Calculations on Zr2TiNbN4 [P-6m2] with PBEsol yield an electronic density of states near the Fermi level (within about 0.4 eV) of 0.370 states/eV per atom.
With r2SCAN, we obtain for indium-site magnesium in La3RuIn [R3c] (1 in 6) an electronic density of states near the Fermi level (within about 0.4 eV) of 0.765 states/eV per atom.